DFT (PBEsol) predicts that diffusive transport of aluminum along the Rh(111)/TiN(111) coincidence interface (TiN terminated by N) (surface cell ratio 16:13, misorientation 13.9°, ε1 = -0.4% and ε2 = -0.4% in TiN) (remark: the same calculation in r2SCAN missed its lab check; an idealized interface) has an Al_Rh–V_Rh pair migration barrier along [1̄01] of 1.75 eV and an Al_Rh–V_Rh pair migration barrier along [12̄1] of 1.75 eV.